DFT results

Task: estimate the DFT (r2SCAN) result for S substituting for Al at the coincidence interface of NiAl(110) with N-terminated wurtzite AlN(000-1) (one solute atom per 0.93 nm², matched at 8:11 surface cells, rotated by 12.4°, AlN strained by 3.7% and -2.7%) (remark: not checked against measurements; an idealized interface, with no sites tried inside the AlN).
Answer: impurity segregation energy at the most favourable site with respect to a substitutional lattice site in bulk NiAl (negative = exothermic) -2.28 eV

Q: What does DFT (PBEsol) give for Zn substituting for Ni at the Σ9 (221)[1-10] symmetric tilt grain boundary in CsCl-type NiAl (one solute atom per 0.74 nm²) (remark: not checked against measurements)?
A: The impurity segregation energy at the most favourable site with respect to a substitutional lattice site in bulk NiAl (negative = exothermic) is -0.76 eV.